Computed values

r2SCAN+rVV10 predicts that the ZrSiTe/ML WSe2 junction has a unrelaxed work of separation of 0.292 J/m², a spacing of 3.586 Å, a work function of the contact of 4.910 eV and a change of vacuum level on adding the sheet of -0.002 eV.